First-principles data

CCH2OH* dissociation into CH2C* and OH* on Co(0001) / harmonic transition-state theory on r2SCAN+rVV10//rev-vdW-DF2 (remark: the same calculation in rev-vdW-DF2 missed its lab check on barriers) / log10(k1/s⁻¹), forward step, T = 200 °C: 7.6 / log10(k1/s⁻¹), forward step, T = 300 °C: 8.4 / log10(k1/s⁻¹), forward step, T = 400 °C: 9.0 / common logarithm of the rate constant of the back reaction in s⁻¹ per site, at 300 °C and unit coverages: -1.8
adsorbate layer of C2H4 on Si-terminated RhSi(011) with the MnP structure (axes c > a > b), surface cell area 1.58 nm² / r2SCAN+rVV10//rev-vdW-DF2 (remark: not checked against measurements; a forced packing, past saturation; lies above a mixture of thinner and denser layers in rev-vdW-DF2) / average chemisorption or physisorption energy per adsorbate at 5.7 per nm², negative if bound: -0.96 eV
silicon–fluorine bond scission in Si(OH)3-F on reaction with OH⁻ under aqueous conditions, 3 additional explicit H₂O, etchant at 1 mol L⁻¹, associative reaction path / DLPNO-CCSD(T)/CBS//B3LYP-D4 plus ωB97M-V/SMD solvation (remark: this method missed its lab check) / G(reactant complex) − G(separated reactants) at 25 °C: -24.6 kJ mol⁻¹ / free energy of TS1 with respect to the isolated reactants at 25 °C (Si–O formation with 2 H transfers): 28.5 kJ mol⁻¹ / free energy of the adduct intermediate relative to the isolated reactants at 25 °C: -20.6 kJ mol⁻¹ / ΔG‡(TS2) with respect to the separated reactants for Si–F bond scission at 25 °C: -8.9 kJ mol⁻¹ / G(product complex) − G(separated reactants) at 25 °C: -36.2 kJ mol⁻¹
amorphous mixed oxide of indium, gallium and zinc in the atomic proportions 1:1:2, 36 Zn atoms, melt-quench model no. 1, without defects / r2SCAN (remark: such values missed their lab check; a learned potential made the glass) / mean abs(C_Q) of Zn-67 over all sites: 22.9 MHz / average absolute ⁶⁷Zn NQCC (C_Q) across the 30 sites bonded to 4 O atoms: 21.6 MHz / average absolute ⁶⁷Zn NQCC (C_Q) across the 4 sites bonded to 5 O atoms: 19.7 MHz
Sn3Zr5P (P63/mcm, #193), relaxed using the r2SCAN functional / PBEsol / ρλ along the a axis at constant λ: 33.1 ×10⁻¹⁶ Ω m² / (ρ₀λ)_c, constant mean free path: 16.7 ×10⁻¹⁶ Ω m² / ρλ (constant λ, from direction-averaged σ): 25.0 ×10⁻¹⁶ Ω m²
gas-phase dissociative ionization e⁻ + MoCl2(OEt) → MoCl(OEt)⁺ + Cl + 2 e⁻ / B2GP-PLYP-D3(BJ)//ωB97X-D3(BJ) (remark: not checked against measurements) / reaction threshold energy from thermochemistry at 0 K: 11.44 eV
tetragonal dimolybdenum boride (I4/mcm, #140), relaxed using the r2SCAN functional / r2SCAN (remark: the lattice has imaginary phonons at 295 K in one or more functionals) / vF (Fermi-surface average): 5.30 ×10⁵ m/s
MoOF3(ads) on Mo(111) / optB88-vdW//rev-vdW-DF2 (remark: the same calculation in rev-vdW-DF2 missed its lab check on binding energies; some starts fell apart, so it may be short-lived) / harmonic Gibbs free energy of adsorption at 10 Pa and 200 °C: -4.08 eV / harmonic Gibbs free energy of adsorption at 10 Pa and 300 °C: -3.77 eV / harmonic Gibbs free energy of adsorption at 10 Pa and 400 °C: -3.46 eV